DFT results

## HfCoNiSi3 [R3m, rhombohedral], (0001)-plane biaxial strain: +0.5%
vdW-DF results
density of states N(E) averaged over approximately EF ± 0.2 eV: 0.352 states/eV per atom

## Sr3NbN3 [Cmcm]
SCAN0 results
calculated electronic band gap: 2.44 eV

## Pt2B [Pnnm], at 4 GPa
PBEsol results
atomic volume: 12.7 Å^3/atom

## KRb2Ag3BiSb [R3m, rhombohedral]
r2SCAN results
wavenumber of the lowest-lying optical phonon at the Brillouin zone centre (negative if imaginary): 42.62 cm^-1

## Ta3Nb3W4Mo4 [Amm2, orthorhombic], 50% unlike-species pairs, Amm2 ordering
SOGGA results
remark: doubtful: it includes the strain energy of another functional's geometry
energy relative to the Cmmm ordering: 0.801 meV atom⁻¹

## Ag5SbO4S [P4/nmm, tetragonal]
SevenNet-l3i5 (machine-learned potential) results
formation enthalpy: -0.42 eV per atom

## Sr4Ni3PdIn4 [Pm, monoclinic], (010)-plane biaxial strain: +1%
PBEsol results
atomic volume: 23.1 Å^3/atom

## CaCuAsF [P4/nmm, tetragonal]
BLYP results
remark: doubtful
density of states N(E) averaged over approximately EF ± 0.2 eV: 0.393 states/eV per atom